Calculated properties

Within HSE06, the ordered Hg0.25Zn0.75S0.25Te0.75 (11-20) surface in No. 156 (6.4 Å thick) is found to have a calculated bandgap of 2.47 eV.

the Cr3V5 (110) surface in No. 123 (4.1 Å thick) was studied in r2SCAN, where its calculated bandgap equals 0.00 eV.

The (100) surface of Cs2AgAuCl2Br4 in I4/mmm (3.8 Å film) was studied in HSEsol, where its calculated bandgap equals 2.15 eV.

Within WC, the InPdCa2 (110) surface in No. 123 (9.9 Å thick) is found to have a calculated bandgap of 0.00 eV.